Calculated properties

Within DD-RSH-CAM, C8H16N2O8S2 (P-1, no. 2) (at 4 GPa) is found to have a computed band gap of 6.39 eV.

Within SevenNet-0 (machine-learned potential), MoSn3S5Se3 (Cm, no. 8) is found to have a Hill-averaged shear modulus GH of 14.12 GPa, an E_VRH of 36.15 GPa, a ν (Hill average) of 0.280, a longitudinal sound velocity vl (polycrystalline) of 3.141 km/s, an aggregate shear-wave velocity VS of 1.736 km/s and a Debye temperature (elastic) of 196.7 K.

W3N (P6322, no. 182) was studied in vdW-DF-cx, where its electronic DOS in a window of about ±0.2 eV centered on the Fermi energy equals 0.538 states/eV per atom.

Within PBEsol+DMFT, SrPd4O8 (R-3m, no. 166) (+3% biaxial strain in the (0001) plane, other dimensions held) is found to have a computed band gap of 0.62 eV.

Within HSE, Y2TiN3 (Cmmm, no. 65) is found to have an electronic DOS in a window of about ±0.4 eV centered on the Fermi energy of 0.226 states/eV per atom.

InAl4PSb4 (I-4, no. 82) (at 1 GPa) was studied in HSE, where its computed band gap equals 1.76 eV.

Within TASK, GaS (R-3m, no. 166) (+2.4% uniaxial strain along [11-20], other dimensions held) is found to have a direction-averaged hole mass mh (harmonic mean) of 0.662 mₑ.

LiAgWO4 (I-4, no. 82) was studied in MACE-MPA-0 (machine-learned potential), where its Hill-averaged shear modulus GH equals 11.70 GPa, its E_VRH equals 31.46 GPa, its second-order elastic constant C11 equals 42.72 GPa, its second-order elastic constant C12 equals 21.99 GPa, its second-order elastic constant C13 equals 32.10 GPa and its second-order elastic constant C33 equals 56.63 GPa.

Within r²SCAN, chalcopyrite CdSnAs2 (+3% biaxial strain in the (001) plane, other dimensions held) is found to have a computed band gap of 0.00 eV. In experiments on unstrained CdSnAs2 (chalcopyrite, I-42d), the band gap is 0.26 eV (0 K).

Within r²SCAN, Ti3MoCo3Al (P-6m2, no. 187) is found to have a lattice parameter along the a axis of 5.711 Å, a length of lattice vector c of 3.878 Å, a density of 6.720 g cm⁻³ and a nearest-neighbor distance averaged over all atoms of 2.530 Å.

EuNi (Cmcm, no. 63) was studied in GGA-PBEsol (remark: doubtful: the average over energy may be far from the value at the Fermi level itself, and can even change the other way), where its electronic DOS in a window of about ±0.2 eV centered on the Fermi energy equals 3.817 states/eV per atom.

HfTiMoPd (P4mm) (+3.6% biaxial strain in the (001) plane) was studied in LDA+SOC, where its electronic DOS in a window of about ±0.2 eV centered on the Fermi energy equals 0.750 states/eV per atom and its average band velocity magnitude at EF equals 3.374 10⁵ m/s.

Within DFT-LDA, AgCuAuI2Br2 (Ama2, no. 40) (remark: doubtful: it includes the strain energy of another functional's geometry) is found to have an energy relative to the C2 ordering of 19.43 meV per atom.

Within SOGGA, MnGaGe (P4/nmm, no. 129) is found to have an electronic DOS in a window of about ±0.2 eV centered on the Fermi energy of 0.643 states/eV per atom, an electron spin polarization in an energy window around EF of -52.28 % and a largest atomic spin magnetic moment of 1.774 μB. In the lab, it shows an ordered moment of 1.66 μB (Cu2Sb type, for Mn, M(I) site).

C4H10F4SiS2 (P21/c, no. 14) was studied in SCAN0, where its computed direct gap Eg,dir equals 7.696 eV.

Within GGA-PBEsol, La2NiHgO6 (R-3, no. 148) (remark: doubtful) is found to have a direction-averaged hole mass mh (harmonic mean) of 2.112 mₑ.